DFT results

At the r²SCAN+rVV10 level, C10H8N6Se2Zn (space group C2/c) shows a zz component of the Zn electric-field-gradient tensor in its principal axis system of -3.07 ×10²¹ V/m², a η of the EFG at Zn of 0.99, a magnitude of the Zn quadrupole coupling constant of 9.06 MHz, a highest pure quadrupole resonance frequency of zinc of 2.40 MHz, a zz component of the Se electric-field-gradient tensor in its principal axis system of 54.8 ×10²¹ V/m² and a η of the EFG at Se of 0.02.
According to r2SCAN meta-GGA, SrRhO2 (space group Cmcm) has a zz component of the Sr electric-field-gradient tensor in its principal axis system of -9.09 ×10²¹ V/m², a η of the EFG at Sr of 0.95, a magnitude of the Sr quadrupole coupling constant of 67.1 MHz, a highest pure quadrupole resonance frequency of strontium of 10.3 MHz, a zz component of the Rh electric-field-gradient tensor in its principal axis system of -5.74 ×10²¹ V/m² and a η of the EFG at Rh of 0.14.
According to r2SCAN meta-GGA, PbBiSbO6 (space group P-31c) has a zz component of the Pb electric-field-gradient tensor in its principal axis system of 19.0 ×10²¹ V/m², a η of the EFG at Pb of 0.00, a zz component of the Bi electric-field-gradient tensor in its principal axis system of -4.36 ×10²¹ V/m², a η of the EFG at Bi of 0.00, a magnitude of the Bi quadrupole coupling constant of 44.5 MHz and a highest pure quadrupole resonance frequency of bismuth of 7.42 MHz.
According to r2SCAN meta-GGA, ZrV4B2 (space group Cmmm) has a zz component of the Zr electric-field-gradient tensor in its principal axis system of -2.59 ×10²¹ V/m², a η of the EFG at Zr of 0.17, a magnitude of the Zr quadrupole coupling constant of 11.0 MHz, a highest pure quadrupole resonance frequency of zirconium of 3.29 MHz, a zz component of the B electric-field-gradient tensor in its principal axis system of -0.50 ×10²¹ V/m² and a η of the EFG at B of 0.05.
According to r2SCAN meta-GGA, Ba6AgIn3 (space group P2_1/m) has a zz component of the Ag electric-field-gradient tensor in its principal axis system of 5.09 ×10²¹ V/m² and a η of the EFG at Ag of 0.57.
At the r²SCAN+U level, RbCuGaF6 (space group C2) shows a zz component of the Rb electric-field-gradient tensor in its principal axis system of -5.32 ×10²¹ V/m², a η of the EFG at Rb of 0.07, a magnitude of the Rb quadrupole coupling constant of 17.2 MHz, a highest pure quadrupole resonance frequency of rubidium of 8.60 MHz, a zz component of the Cu electric-field-gradient tensor in its principal axis system of -27.0 ×10²¹ V/m² and a η of the EFG at Cu of 0.08.
According to r2SCAN meta-GGA, LaRhGeO (space group P4/nmm) has a zz component of the La electric-field-gradient tensor in its principal axis system of 3.54 ×10²¹ V/m², a η of the EFG at La of 0.00, a magnitude of the La quadrupole coupling constant of 17.6 MHz, a highest pure quadrupole resonance frequency of lanthanum of 3.77 MHz, a zz component of the Rh electric-field-gradient tensor in its principal axis system of 3.15 ×10²¹ V/m² and a η of the EFG at Rh of 0.00.
According to r2SCAN meta-GGA, Cu2Ge2As3P (space group C2) has a zz component of the Cu electric-field-gradient tensor in its principal axis system of -2.07 ×10²¹ V/m², a η of the EFG at Cu of 0.36, a magnitude of the Cu quadrupole coupling constant of 11.0 MHz, a highest pure quadrupole resonance frequency of copper of 5.64 MHz, a zz component of the Ge electric-field-gradient tensor in its principal axis system of -1.06 ×10²¹ V/m² and a η of the EFG at Ge of 0.52.
At the r2SCAN meta-GGA level, Sr2MgRh2 (space group Immm) shows a zz component of the Sr electric-field-gradient tensor in its principal axis system of -5.90 ×10²¹ V/m², a η of the EFG at Sr of 0.47, a magnitude of the Sr quadrupole coupling constant of 43.5 MHz, a highest pure quadrupole resonance frequency of strontium of 7.13 MHz, a zz component of the Mg electric-field-gradient tensor in its principal axis system of 2.61 ×10²¹ V/m² and a η of the EFG at Mg of 0.61.
According to r²SCAN+rVV10, BaSrMgCl6 (space group P-31c) has a zz component of the Ba electric-field-gradient tensor in its principal axis system of 0.89 ×10²¹ V/m², a η of the EFG at Ba of 0.00, a magnitude of the Ba quadrupole coupling constant of 5.10 MHz, a highest pure quadrupole resonance frequency of barium of 2.55 MHz, a zz component of the Sr electric-field-gradient tensor in its principal axis system of 3.10 ×10²¹ V/m² and a η of the EFG at Sr of 0.00.
According to r²SCAN+rVV10, Cs2NbSBr5 (space group I4mm) has a zz component of the Cs electric-field-gradient tensor in its principal axis system of -3.07 ×10²¹ V/m², a η of the EFG at Cs of 0.38, a magnitude of the Cs quadrupole coupling constant of 0.255 MHz, a highest pure quadrupole resonance frequency of cesium of 0.054 MHz, a zz component of the Nb electric-field-gradient tensor in its principal axis system of -10.3 ×10²¹ V/m² and a η of the EFG at Nb of 0.00.
At the r2SCAN meta-GGA level, Y4Pt5Cu (space group C2/m) shows a zz component of the Cu electric-field-gradient tensor in its principal axis system of 4.71 ×10²¹ V/m², a η of the EFG at Cu of 0.00, a magnitude of the Cu quadrupole coupling constant of 25.0 MHz and a highest pure quadrupole resonance frequency of copper of 12.5 MHz.
At the r2SCAN meta-GGA level, CuCoS4 (space group P21/c) shows a zz component of the Cu electric-field-gradient tensor in its principal axis system of -1.39 ×10²¹ V/m², a η of the EFG at Cu of 0.54, a magnitude of the Cu quadrupole coupling constant of 7.40 MHz, a highest pure quadrupole resonance frequency of copper of 3.87 MHz, a zz component of the Co electric-field-gradient tensor in its principal axis system of -2.29 ×10²¹ V/m² and a η of the EFG at Co of 0.39.
At the r2SCAN meta-GGA level, VCo2Ni8 (space group C2/m) shows a zz component of the V electric-field-gradient tensor in its principal axis system of -0.53 ×10²¹ V/m², a η of the EFG at V of 0.72, a magnitude of the V quadrupole coupling constant of 0.661 MHz, a highest pure quadrupole resonance frequency of vanadium of 0.134 MHz, a zz component of the Co electric-field-gradient tensor in its principal axis system of -2.58 ×10²¹ V/m² and a η of the EFG at Co of 0.72.
According to r2SCAN meta-GGA, CsRb2Ca2F7 (space group I4/mmm) has a zz component of the Cs electric-field-gradient tensor in its principal axis system of 1.04 ×10²¹ V/m², a η of the EFG at Cs of 0.00, a magnitude of the Cs quadrupole coupling constant of 0.086 MHz, a highest pure quadrupole resonance frequency of cesium of 0.018 MHz, a zz component of the Rb electric-field-gradient tensor in its principal axis system of -3.49 ×10²¹ V/m² and a η of the EFG at Rb of 0.00.
According to r2SCAN meta-GGA, YSc5N6 (space group C2/m) has a zz component of the Y electric-field-gradient tensor in its principal axis system of 0.42 ×10²¹ V/m² and a η of the EFG at Y of 0.11.